Calculated properties

rhombohedral TaNb2Mn9 (space group R-3m) by DFT (r2SCAN) → average Bader charge of Ta 0.81 e, average Bader charge of Nb 0.73 e, average Bader charge of Mn -0.25 e
tetragonal Na2Bi5AuO11 (space group P4/mbm) by DFT (r2SCAN) → average Bader charge of Na 0.89 e, average Bader charge of Bi 2.08 e, average Bader charge of Au 1.00 e, average Bader charge of O -1.20 e
trigonal RbK3Mo2O8 (space group P-3m1) by DFT (r2SCAN) → average Bader charge of Rb 0.87 e, average Bader charge of K 0.89 e, average Bader charge of Mo 2.67 e, average Bader charge of O -1.11 e
triclinic C20H14SSe (space group P-1) by r2SCAN+rVV10 → average Bader charge of C -0.04 e, average Bader charge of H 0.04 e, average Bader charge of Se 0.21 e, average Bader charge of S -0.12 e